Calculated properties

Q: What does DFT-HSE06 give for MoTa2NbB4 in No. 38?
A: The computed bandgap energy is 0.00 eV.

Task: estimate the r2SCAN+rVV10 result for ScGe2GaSe5 in No. 156 (remark: without LO-TO splitting).
Answer: highest phonon wavenumber at q = 0 (without LO–TO splitting) 294 cm⁻¹

Q: What does MACE-MPA-0 (machine-learned potential) give for CaCoSn in P4/nmm?
A: The bulk modulus K is 45 GPa.

Q: What does DFT-HSE06 give for W4Nb3 in I4/mmm?
A: The mean density of states in a window of roughly ±0.2 eV centred on EF is 0.508 states/eV per atom.